Computed values

Compound & Case & Functional & Remark & Result \\
\hline
amorphous InGaZnO₄ cooled from the melt at 3 K/ps & O atom (bonded to 1 In, 1 Ga and 2 Zn; 3.80 Å from the defect) at an O vacancy (charge 0; the missing O was bonded to 1 In, 1 Ga and 2 Zn; nearest metals Zn at 1.4 Å, Zn at 1.7 Å, In at 2.3 Å, Ga at 2.7 Å and Ga at 3.1 Å) & r²SCAN & such values missed their lab check; a learned potential made the glass; includes a lasting rearrangement of the glass; the sign means little, as η is near 1 & C_Q(¹⁷O) 1.98 MHz; EFG asymmetry parameter η 0.97 \\
gaseous Mg(OMe)2 & name: dimethoxomagnesium & ωB97M-V//ωB97X-D3(BJ) & - & proportion of O 2p character in the vertically ionised molecular orbital 77 %; proportion of H 1s character in the vertically ionised molecular orbital 15 %; proportion of C 2p character in the vertically ionised molecular orbital 6 %; RMS radius of the vertically ionized orbital 2.5 Å \\